Computed values

r2SCAN+U run on BaNiF6 [R-3m] finished: percent change in lattice parameter a per 1% change in volume = 0.37, percent expansion of the c axis for 1% volume expansion = 0.26